Calculated properties

r2SCAN+rVV10//rev-vdW-DF2 predicts that the reaction Si3H8* → SiH3SiH2* + SiH3* on Si-terminated C54-TiSi2(111) precovered with 3.7 N(CH3)2 per nm² (1.36 nm² cell) (remark: the same calculation in rev-vdW-DF2 missed its lab check on clean surfaces' barriers; the layer rearranges into a higher form than its reference, and a lower one may exist; a lower path, on which other bonds change too, may exist) has a reverse barrier referenced to the products adsorbed separately of 1.48 eV.